## Si4GeC3 (P-43m)
PBEsol results
remark: doubtful
density of states within about 0.4 eV of the Fermi energy: 0.127 states/eV per atom

## Zn3O2S(100) surface (Imm2), 5.2 Å film
PBE+D3(BJ) results
γ_surf: 0.9 J m⁻²

## ordered Sc0.8In0.2N(110) surface (C2/m), 12.1 Å film
PET-OMat-S (machine-learned potential) results
γ_surf: 2.3 J m⁻²

## KCaCO3F(11-20) surface (P-6m2), 7.7 Å film
vdW-DF-cx results
calculated E_g^dir: 4.215 eV

## ordered In0.5Ga0.5S0.5Se0.5 (R3m), atomically thin sheet, 2 layers
PBE+D3(BJ) results
cleavage energy E_cl: 0.3 J m⁻²

## 2H-WS2 (P6_3/mmc), Nb atom occupying a W lattice site (NbW), 1 in 8
PBE+D3(BJ) results
calculated widest DOS gap near the Fermi level E_F: 0.732 eV
calculated E_LUMO − E_HOMO: 0.000 eV
observed: undoped WS2 (2H, P63/mmc): band gap = 1.35 eV (bulk)

## TiNbB2(010) surface (Amm2), 8.2 Å film
PBE results
γ_surf: 3.5 J m⁻²

## NbRuCoAl(110) surface (P4mm), 8.7 Å film
r2SCAN results
E_vac − E_F: 4.5 eV

## stishovite (SiO2) (P4_2/mnm), (110) face, 8.9 Å film
HSE06@PBE results
electron affinity: 3.5 eV
observed: SiO2 (phase not stated): electron affinity = 0.9 eV

## ordered Ga0.5Al1.5O3 (R3), neutral Ga-on-Al antisite defect (GaAl) (site 2 of 3), 70-atom cell, from the pure elements
PBEsol results
remark: doubtful: it includes the strain energy of another functional's geometry
ΔE_f: 2.9 eV

## ScAlP2 (P3m1)
PBEsol results
unit-cell parameter a: 4.001 angstrom
lattice constant c: 6.616 angstrom
D_calc: 2.423 g/cm3
mean nearest-neighbour distance: 2.412 angstrom
shortest nearest-neighbor distance: 2.367 angstrom

## NiPd3 (Pm-3m)
PET-OMat-S (machine-learned potential) results
G_VRH: 54.14 GPa
Young's modulus (Voigt–Reuss–Hill average): 145.8 GPa
highest zone-center phonon frequency of the computed cell: 221.9 1/cm
mixing enthalpy (reference states: Ni and Pd, both in space group Fm-3m): 17.51 meV atom⁻¹
polycrystalline Poisson's ratio ν (Hill average): 0.347
longitudinal sound speed in the polycrystalline material: 4.581 km s⁻¹

## AgCu2Sn, thin film exposing the (100) face, about 9 Å thick (on the ordered crystal's own axes), with In for the outermost Sn
r2SCAN results
density of states within about 0.2 eV of the Fermi energy: 0.379 states/eV per atom

## Au (Fm-3m)
PBEsol results
remark: doubtful
bulk modulus B_0: 175 GPa
observed: bulk modulus = 166 GPa (approximate)

## MgCdZnO3 (Cm), neutral Cd self-interstitial (Cd_i), 36-atom cell, from the pure elements
PBE+D3 results
remark: doubtful: it includes the strain energy of another functional's geometry
ΔE_f: 2.1 eV

## ThCr2Si2-type BaRu2As2 (I4/mmm), neutral Ba self-interstitial (Ba_i), 25-atom cell
r2SCAN results
density of states within about 0.4 eV of the Fermi energy: 0.337 states/eV per atom

## Lu2Pt2BiSb (R3m)
PET-OMAD-S (machine-learned potential) results
bulk modulus B_0: 100 GPa

## In (Fm-3m), (001) surface, 21.6 Å film
PW91 results
remark: doubtful: it includes the strain energy of another functional's geometry
γ_surf: 0.3 J m⁻²
observed: In (I4/mmm): mean surface energy = 0.63 J/m² (generally measured just below melting point)

## halite (NaCl)
PBE results
G_VRH: 14.65 GPa
Young's modulus (Voigt–Reuss–Hill average): 36.63 GPa
elastic stiffness constant C11: 49.86 GPa
elastic stiffness constant C12: 11.78 GPa
elastic stiffness constant C44: 12.28 GPa
polycrystalline Poisson's ratio ν (Hill average): 0.251
observed: shear modulus = 14.7 GPa (polycrystal, 98% dense), Young's modulus = 40 GPa (polycrystal, hot forged), C11 = 48.7 GPa (single crystal, 298 K, adiabatic), C12 = 12.7 GPa (NaCl type, single crystal), C44 = 12.6 GPa (rock-salt, single crystal, 293 K), Poisson's ratio = 0.256 (300 K, isotropic, derived from measured elastic moduli)

## Hf4SiCN2 (C2/m), neutral Si-on-N antisite defect (SiN), 24-atom cell, from the pure elements
PET-OMAD-S (machine-learned potential) results
ΔE_f: 3.3 eV

## NaCl-type MgSe(001) surface, 5.4 Å film
PBEsol results
electron affinity: 3.2 eV

## PbSn (Pmma)
PBEsol results
unit-cell parameter a: 4.749 angstrom
unit-cell edge length b: 4.770 angstrom
lattice constant c: 6.718 angstrom
D_calc: 7.112 g/cm3
mean nearest-neighbour distance: 2.887 angstrom
shortest nearest-neighbor distance: 2.861 angstrom

## Sr3In6PbAs5 (P31m), close pair
LDA results
largest on-site spin moment: 0.000 μ_B

## LiSc2Ga2 (P4/mbm), Hf atom occupying a Sc lattice site (HfSc), 1 in 12
PBE results
substitutional energy: 0.3 eV